Calculated properties

At the HSE06 ΔSCF on r2SCAN geometries level, an O atom (neighbours Ga at 1.85 Å (which has 5 O), Ga at 1.88 Å (5 O), Ga at 1.94 Å (4 O); 2.62 Å from the defect) at an O vacancy (charge 0; the missing O was bonded to 3 Ga; nearest metals Ga at 1.5 Å, Ga at 1.6 Å, Ga at 2.1 Å, Ga at 3.3 Å and Ga at 3.4 Å) in amorphous indium gallium oxide with an atomic In:Ga ratio of 1:5 (remark: not checked against measurements; a learned potential made the glass) shows a core-level O 1s binding-energy shift (relative to its element's mean in the defect-free film) of 0.36 eV.
According to r2SCAN, a N atom occupying a P lattice site adjacent to an O atom occupying a P lattice site in 3C-GaP (charge +1, Cs symmetry, local vibrational mode: the 4th highest of 6, shared by the defect's N and O) (remark: may lie within the host's longitudinal optical band) has a harmonic wavenumber of 421 cm-1, a harmonic wavenumber (¹⁵N in place of ¹⁴N at the defect's N) of 416 cm-1 and a harmonic wavenumber (¹⁸O in place of ¹⁶O at the defect's O) of 404 cm-1.
According to G0W0 from r2SCAN + r2SCAN relaxation energies, Pt on Mg's site in MgZn3Se4 in P-43m (an ordered alloy) (remark: spin-orbit coupling matters here, and is left out; less sure for a partly filled d or f shell; a charge may not be stable; the host's gap may be too narrow; not converged with the cell's size; not checked against measurements) has a transition level above valence band (-1/-2) of 2.66 eV.
At the r2SCAN level, an Al atom occupying a Zr lattice site adjacent to a Cl atom occupying an O lattice site in baddeleyite (ZrO₂) (charge 0, on the O site with 3 Zr at 2.05 to 2.16 Å, atom: Al with 5 O at 1.81 to 2.03 Å and 1 Cl at 2.30 Å, part of the defect) shows a Bader charge of Al (ground state) of 2.50 e.
According to r2SCAN, a Mg atom occupying a B lattice site in hexagonal BN (net spin moment: 1 μB for charge 0, 0 μB for charge -1) (remark: it has rearranged away from the named sites; from an extrapolated curve; such barriers missed their lab check, and real ones can be far lower) has a classical capture barrier from the configuration-coordinate curves (hole capture at charge -1) of 1.30 eV.
According to r2SCAN ΔSCF on r2SCAN+rVV10 geometries, a P atom (bonded to 3 H, and to Ga of the surface) of intact adsorbed PH3 on clean GaN(101̄0) (adsorbed at a surface density of 1.01 × 10¹⁴ per cm²) (remark: not checked against measurements) has a core-level P 2p3/2 binding-energy shift (relative to P bonded to 3 H in gaseous PH3) of -0.20 eV, an initial-state part of the P 2p3/2 shift (relative to P bonded to 3 H in gaseous PH3) of 1.96 eV and a final-state (screening) part of the P 2p3/2 shift (relative to P bonded to 3 H in gaseous PH3) of -2.16 eV.
According to r2SCAN+rVV10, the reaction Si-C + CH3OH → Si-OCH3 + H-C of one molecule with one Si-C bond in Si₄₂C₁₀O₆₄ model of amorphous silicon oxycarbide containing 9 at.% carbon and no hydrogen (cleavage of one 2.05 Å bond chosen for a low-lying transition state, between an attacked Si bonded to 2 O and 2 C and a leaving C bonded to 4 Si at 100°, 101° and 113° to the cleaved bond) (remark: this method missed its lab check on reaction energies; the glass is a bond-switching model) has a free energy of reaction (each gas at 1 bar, 25 °C) of -0.35 eV, a free energy of reaction (each gas at 1 bar, 400 °C) of 0.38 eV and a free energy of reaction (each gas at 1 bar, 900 °C) of 1.32 eV.
According to LAK on r2SCAN geometries, an O atom (bonded to 1 In, 1 Ga and 2 Zn; 2.61 Å from the defect) at an O vacancy holding one H (charge -1; as H on metal; the missing O was bonded to 2 In and 2 Zn; nearest metals In at 2.0 Å, Zn at 2.0 Å, In at 2.1 Å, Zn at 2.3 Å and Ga at 3.4 Å) in amorphous In-Ga-Zn-O (In:Ga:Zn = 2:1:2) (remark: such values missed their lab check; a learned potential made the glass; it may ionize in a larger cell; metals trap two of the electrons, and in HSE06 such forms are almost never as stable as charge +1) has a quadrupole coupling C_Q of ¹⁷O of -2.80 MHz.